First-principles data

Formula  Case  Functional  Remark  Result
In-Zn-O in the amorphous phase (In:Zn at. ratio 5:1)  In atom (bonded to 5 O; to 6 O without the defect; 2.29 Å from the defect) at an O vacancy (charge +2; the missing O was bonded to 1 In and 2 Zn; nearest metals Zn at 2.0 Å, Zn at 2.1 Å, In at 2.3 Å, Zn at 3.2 Å and In at 3.6 Å)  r2SCAN  such values missed their lab check, which had only other elements; a learned potential made the glass  ¹¹⁵In quadrupolar coupling constant C_Q 336 MHz; ηQ 0.45
amorphous In-Zn oxide (In:Zn = 2:1)  In atom (bonded to 5 O at 2.11 to 2.16 Å), defect-free, quenched sample 5  LAK on r2SCAN geometries  such values missed their lab check, which had only other elements; a learned potential made the glass  ¹¹⁵In quadrupolar coupling constant C_Q -178 MHz